First-principles data

Crystal, System, Method, Remark, +2/0 trap level above the valence band edge of amorphous Si3N4 [eV], 0/-2 trap level above the valence band edge of amorphous Si3N4 [eV]
substitutional P at a Si dangling-bond site back-bonded to three N atoms near the SiO2/Si3N4 interface, 6.8 Å into the amorphous Si3N4 from interface 1, TASK, one site in one model; the same calculation in HSE06 missed its lab check, 1.20, 2.78